First-principles data

At the DFT-r2SCAN level, Pd$_{2}$PrH$_{2}$ (P6/mmm) shows a density of 8.61 g/cm³, an energy above competing phases of 71 meV/atom and a states at Fermi level of 0.29 per eV per atom.
At the r2SCAN+rVV10 level, Pb$_{4}$Pd$_{4}$GeAs (Cm) shows a density of 10.92 g/cm³, an energy above competing phases of 26 meV/atom, a cohesive energy of 4.03 eV/atom and a states at Fermi level of 0.33 per eV per atom.
At the r2SCAN+rVV10 level, Zn$_{2}$CsAs$_{2}$ (I4/mmm) shows a density of 5.49 g/cm³, an energy above competing phases of 11 meV/atom, a cohesive energy of 2.50 eV/atom and a states at Fermi level of 0.27 per eV per atom.
At the DFT-PBE level, PbSr$_{3}$ (Pm$\bar{3}$m) shows a density of 4.86 g/cm³, an energy above competing phases of 94 meV/atom, a cohesive energy of 2.26 eV/atom and a states at Fermi level of 0.32 per eV per atom.
According to DFT-r2SCAN, Sn$_{8}$Zr$_{3}$O$_{22}$ (C2/m) has a density of 6.52 g/cm³ and a cohesive energy of 5.51 eV/atom.
According to r2SCAN+rVV10, tetrarooseveltite (BiAsO$_{4}$) has a density of 7.68 g/cm³, an energy above competing phases of -147 meV/atom and a cohesive energy of 4.33 eV/atom. In experiments on BiAsO4 (I41/a), the density is 7.64 g/cm³ (tetrarooseveltite, scheelite type, from X-ray cell).
At the r2SCAN+rVV10 level, ZnNiSb2F16 (P-1) shows a density of 4.24 g/cm³, an energy above competing phases of 17 meV/atom and a cohesive energy of 3.60 eV/atom.
At the DFT-r2SCAN level, PaSm$_{2}$PO$_{4}$ (R$\bar{3}$m) shows a density of 8.05 g/cm³ and an energy above competing phases of 40 meV/atom.
At the DFT-r2SCAN level, ZnBa$_{2}$AsN (P2$_{1}$/m) shows a density of 5.45 g/cm³, an energy above competing phases of -38 meV/atom and a cohesive energy of 3.58 eV/atom.
At the r2SCAN+rVV10 level, cubic CaSiO$_{3}$ perovskite (Pm$\bar{3}$m) shows a density of 4.26 g/cm³, an energy above competing phases of 152 meV/atom and a cohesive energy of 6.28 eV/atom. Experimentally, CaSiO3 (Pm-3m) has a density of 4.23 g/cm³ (perovskite, 298 K).
At the r2SCAN+rVV10 level, trigonal BaSi$_{2}$ (P$\bar{3}$m1) (no spin) shows a density of 4.25 g/cm³, a cohesive energy of 4.41 eV/atom and a states at Fermi level of 0.28 per eV per atom. Experimentally, BaSi2 (high-pressure form, EuGe2 type, P-3m1) has a density of 4.26 g/cm³.
According to r2SCAN+rVV10, TlRbF$_{2}$ (P4/nmm) has a density of 6.95 g/cm³, an energy above competing phases of 56 meV/atom and a cohesive energy of 3.59 eV/atom.
At the DFT-r2SCAN level, GaTeCl (Pnnm) shows a density of 4.29 g/cm³, an energy above competing phases of -51 meV/atom and a cohesive energy of 2.99 eV/atom. In experiments on GaTeCl (phase not stated), the density is 4.17 g/cm³.
At the r2SCAN+rVV10 level, TlAsO$_{2}$ (C2/c) shows a density of 6.95 g/cm³, an energy above competing phases of 76 meV/atom and a cohesive energy of 3.87 eV/atom.
At the DFT-r2SCAN level, ZrMgAs$_{2}$H (P1) (no spin) shows a density of 5.13 g/cm³, a cohesive energy of 3.71 eV/atom and a states at Fermi level of 0.037 per eV per atom.
At the DFT-r2SCAN level, delta-Ni$_{3}$Nb shows a density of 9.28 g/cm³, a cohesive energy of 5.38 eV/atom and a states at Fermi level of 0.63 per eV per atom.
According to r2SCAN+rVV10, PaC (P4/mmm) has a density of 10.61 g/cm³, an energy above competing phases of 390 meV/atom, a cohesive energy of 7.47 eV/atom and a states at Fermi level of 0.76 per eV per atom.
According to DFT-r2SCAN, Cu$_{3}$LaBa (R$\bar{3}$m) has a density of 5.88 g/cm³, an energy above competing phases of 1 meV/atom, a cohesive energy of 3.66 eV/atom and a states at Fermi level of 0.67 per eV per atom.
At the DFT-r2SCAN level, La2NiCuGa6 (P4mm) shows a density of 7.19 g/cm³, an energy above competing phases of -2 meV/atom, a cohesive energy of 3.98 eV/atom and a states at Fermi level of 0.37 per eV per atom.
According to r2SCAN+rVV10, AgTl$_{3}$O$_{2}$F$_{4}$ (P2$_{1}$/m) has a density of 9.06 g/cm³ and a cohesive energy of 3.36 eV/atom.
According to DFT-r2SCAN, CsAg(NO3)2 (C2/m) has a density of 3.86 g/cm³, an energy above competing phases of -6 meV/atom and a cohesive energy of 3.71 eV/atom.
According to DFT-PBEsol, Al$_{2}$MgS$_{4}$ (Pc) has a density of 2.25 g/cm³.
According to DFT-PBEsol, PtIrHo$_{2}$ (P4/mmm) has a density of 15.24 g/cm³ and a states at Fermi level of 0.57 per eV per atom.
According to r2SCAN+rVV10, AlInBaTe$_{4}$ (P4/nbm) has a density of 5.25 g/cm³, an energy above competing phases of 12 meV/atom and a cohesive energy of 3.66 eV/atom.
According to DFT-PBEsol, Co2TaSn (Fm-3m) has a density of 12.34 g/cm³ and a states at Fermi level of 0.47 per eV per atom.
According to DFT-r2SCAN, Heusler ScCu2Ga (Fm-3m) has a density of 6.97 g/cm³, an energy above competing phases of 21 meV/atom, a cohesive energy of 4.06 eV/atom and a states at Fermi level of 0.32 per eV per atom.
At the r2SCAN+rVV10 level, BiInAu$_{3}$ (Pm) shows a density of 14.26 g/cm³, an energy above competing phases of 42 meV/atom, a cohesive energy of 3.40 eV/atom and a states at Fermi level of 0.29 per eV per atom.
At the DFT-r2SCAN level, NbScO$_{4}$ (I$\bar{4}$) shows a density of 4.68 g/cm³, an energy above competing phases of 37 meV/atom and a cohesive energy of 6.96 eV/atom.
At the DFT-r2SCAN level, tetragonal ZrOS (P4/nmm) shows a density of 5.60 g/cm³ and a cohesive energy of 6.60 eV/atom. When ZrOS (cubic, P213) is measured, the density is 4.87 g/cm³.
According to DFT-r2SCAN, PtCs$_{2}$H$_{6}$ (Fm$\bar{3}$m) has a density of 4.29 g/cm³, an energy above competing phases of -97 meV/atom and a cohesive energy of 2.82 eV/atom.
According to DFT-r2SCAN, Al$_{2}$PdCa (Cmcm) has a density of 4.16 g/cm³, an energy above competing phases of 1 meV/atom and a states at Fermi level of 0.40 per eV per atom.
According to r2SCAN+rVV10, K2ZnF4 (I4/mmm) has a density of 3.47 g/cm³, an energy above competing phases of -3 meV/atom and a cohesive energy of 3.92 eV/atom.